Calculated properties

CoPdNi₂Ge₂Si₂ (Pmm2), superlattice with 2/2 periodicity | r2SCAN | mean distance from Pd to its 12 nearest neighbours 2.735 Å